Compound	System	Functional	Remark	Result
amorphous InGaZnO4 (cooled at 3 K/ps)	Zn atom (bonded to 4 O; 1.72 Å from the defect) at an O vacancy (charge 0; the missing O was bonded to 1 In, 1 Ga and 2 Zn; nearest metals Zn at 1.4 Å, Zn at 1.7 Å, In at 2.3 Å, Ga at 2.7 Å and Ga at 3.1 Å)	LAK on r2SCAN geometries	such values missed their lab check; a learned potential made the glass; includes a lasting rearrangement of the glass	quadrupole coupling C_Q of ⁶⁷Zn 15.7 MHz
methylated amorphous SiO2 (a model of SiOCH), with 2.8 Si-CH3 and 1.4 OH per nm²	reaction O-H* + Ru(tmm)(CO)3 → O-Ru(CO)3(tmm·H)* (Ru(tmm)(CO)3 = tricarbonyl(trimethylenemethane)ruthenium) at a full inhibitor layer of 1,3-dimethylimidazol-2-ylidene (bound by IMe + H* → C5H9N2*; 0.7 per nm²), 1.45 nm² cell, gas at 10 Pa	transition-state theory on optB88-vdW//r2SCAN+rVV10	not checked against measurements; from a constrained structure, not a true saddle; one patch of a glass that a learned potential made; the slab may have a lower form; the true top may be higher; with estimated vibrations	Arrhenius activation energy of the reaction from the adsorbed state (250 °C) 0.91 eV; log10 of the rate constant of the reaction from the adsorbed state in s⁻¹ (250 °C) 4.4; log10 of the reverse rate constant in s⁻¹ (250 °C) 5.1; log10 of the forward rate per site in s⁻¹, ignoring the reverse reaction (250 °C) -3.5
Si(111), with one H on each top Si atom, then modified (added HF: 2.6 per nm²)	recoil ejection of H from the surface, kick along the outward normal to the H atom, which has 1 H-Si bond to the surface and lies 1.44 Å below the highest atom, 1.15 nm² cell at 0 K	r2SCAN molecular dynamics	this method missed its lab check on differences between elements' cohesive energies	threshold recoil energy 3.78 eV; ratio of the threshold recoil energy to the frozen-atom removal energy 1.04
homoepitaxial Cu adatom at a close-packed step of Cu(100), Mg solute atoms sitting in every other site of the step edge	-	transition-state theory on RPBE with r2SCAN+rVV10's prefactor	the same calculation in r2SCAN+rVV10 missed its lab check on barriers; the adatom is metastable, as it's lower once it enters or rearranges the surface; the added element's arrangement is assumed	rate per path of hopping on the terrace (25 °C) 6200 s⁻¹; rate per path of hopping on the terrace (100 °C) 360000 s⁻¹; rate per path of hopping on the terrace (250 °C) 3.6e+07 s⁻¹; rate per path of hopping on the terrace (400 °C) 4.7e+08 s⁻¹
polar o-HfO2 (110) (bulk Pmn2_1, free-standing slab, 5 cation layers)	(a, b, c) = (3.4, 5.1, 3.8) Å for indexing, 2:1 F-for-O exchange on both faces, 2 O replaced per face per 47 Å² cell	one-shot HSE06 on r2SCAN+rVV10 orbitals and geometries	not checked against measurements; the k-mesh can miss a band edge	electron affinity (from the bulk band edge, mean of both faces) 3.90 eV
Al(CH3)F adsorbed on Mo(111)	-	rev-vdW-DF2	some starts fell apart, so it may be short-lived	shortest bond from adsorbate Al to surface Mo 2.65 Å; shortest bond from adsorbate C to surface Mo 2.29 Å; shortest bond from adsorbate F to surface Mo 2.23 Å; Al-C bond length within the adsorbate 2.16 Å; C-H bond length within the adsorbate 1.11 Å; Al-F bond length within the adsorbate 1.81 Å